Computed values

Formula  Space group  Functional  CBM effective mass [mₑ]
rhombohedral ScGaMgO4  R3m  PBEsol  0.41